Calculated properties

formula, symmetry, functional, result
TaW2Au, P4/nmm, r2SCAN meta-GGA, formation energy from the elements -0.03 eV per atom
KBa2Nb2MoO9, P-3m1, r2SCANh, net magnetization 0.00 Bohr magnetons per atom